Calculated properties

Sr4ON2 in C2/m, #12 | r²SCAN | formation energy from the elements -1.3 eV per atom
NbV2O6 in P1, #1 | r²SCAN+U | net magnetization 0.0 μB/atom
Nb2NiPd9 in I4/mmm, #139, u: 6.7, double counting: fixed, bands: r2scan, kelvin: 600 | r²SCAN+DMFT at 600 K with U = 6.7 eV and a fixed double counting | proportion of states on the magnetic ions at the poorer edge of the DMFT band gap, defined as 0 if the gap is absent or set by a broad band 0.00 %
Sr2Fe3As2O2 in I4/mmm, #139 | r²SCAN | crystal density 5.71 g/cm^3 | E_coh per atom 4.61 eV per atom
Fe3NbO6 in Cc, #9 | r²SCAN | bulk modulus 154 GPa
InGaGe2Te in C2221, #20 | r²SCAN+rVV10 | formation energy from the elements -0.1 eV per atom
Rh3PtAl4(1 0 0) surface in P4/mmm, #123 | r²SCAN | surface energy 1.9 J m⁻²
Zn3SnO5 in P63/mmc, no spin | r²SCAN | formation energy from the elements -1.6 eV per atom
Co3Ir2O7 in Pmn21, #31 | r²SCAN+U | highest magnetic moment on any atom 2.59 μB | net magnetization 0.00 T | absolute DOS spin polarization at E_F 0.00 % | magnetic energy difference ΔE = E_other − E_FM (lowest-energy other order) -45.8 meV per magnetic atom
V7Mn8Si in Pm-3m, #221, double counting: fixed, bands: pbesol, kelvin: 600 | PBEsol+DMFT at 600 K with a fixed double counting, paramagnetic | DMFT gap in the paramagnetic phase 0.0 eV | ratio of the DMFT effective mass to the band mass 1.45 | γ per formula unit (DMFT) 44.3 mJ/(mol K²) | largest long-lived local moment along one axis in paramagnetic DMFT 0.30 μB | maximum instantaneous local moment along a single axis (DMFT) 2.02 μB
α-strontium bromide(1 1 1) surface | r²SCAN | surface energy 0.3 J m⁻²
LaCo4Ru(0 1 1) surface in Cmmm, #65 | r²SCAN | surface energy 1.9 J m⁻²
ZrRh4Ir in P4/mmm, #123 | the RPA on the bulk modulus (on r²SCAN's orbitals) | random phase approximation (RPA) bulk modulus B 253 GPa
HfTa3Mn3Fe4Zn in P3m1, #156 | r²SCAN | mean atomic volume 14 Å3/atom
Mg2FeOsO6 in R3, #146 | r²SCAN+U | highest magnetic moment on any atom 3.87 μB | net magnetization 0.23 T
YWSbO7 in P21/c, #14 | r²SCAN+rVV10 | mean atomic volume 13 Å3/atom
K3SrF5 in P21/m, #11 | r²SCAN | crystal density 3.07 g/cm^3 | formation energy ΔE_cp relative to the most competing phases 27 meV/atom | E_coh per atom 4.31 eV per atom
TiRu3B2 in Cm, #8 | r²SCAN | formation energy from the elements -0.6 eV per atom
Cd3Be2O5 in I4/mmm, #139 | r²SCAN | formation energy from the elements -1.7 eV per atom
SrLaFeMoO6 in P21/m, #11 | r²SCAN+U | formation energy from the elements -2.7 eV per atom
CrB-type niobium monoboride | r²SCAN | shear modulus G 210 GPa | modulus of elasticity 502 GPa
Bi2O3 (bismuth oxide) in P31, #144 | r²SCAN | theoretical smallest direct gap 2.63 eV; vs measured: Bi2O3 (β, tetragonal, P-421c): band gap = 2.58 eV
AlSeF7 in P1 | r²SCAN | shear modulus G 9 GPa | modulus of elasticity 22 GPa
Ba2AgC in C2, #5 | r²SCAN | formation energy from the elements -0.1 eV per atom
Ga2GeSi2Te3 in R3m, #160 | HSE06 | theoretical electronic band gap 0.5 eV
Y2CuHfO6 in P21/m, #11 | r²SCAN | crystal density 7.11 g/cm^3 | formation energy ΔE_cp relative to the most competing phases 73 meV/atom | E_coh per atom 6.74 eV per atom
YMg3P3 in P-31m, #162 | r²SCAN+rVV10 | formation energy from the elements -1.0 eV per atom
KFeSe2 in C2/c, #15 | r²SCAN | highest magnetic moment on any atom 3.51 μB | net magnetization 0.00 T | magnetic energy difference ΔE = E_other − E_FM (lowest-energy other order) -370 meV per magnetic atom
La2Pd2S5 in P42/m, #84 | r²SCAN+rVV10 | mean atomic volume 22 Å3/atom
K4NbB3N6 in Im-3m | r²SCAN | mean atomic volume 14 Å3/atom
CrNiSi2 in Pnma, #62 | r²SCAN | net magnetization 0.0 μB/atom
Mn4ZnGa3 in P4/mmm, #123 | r²SCAN | theoretical electronic band gap 0.0 eV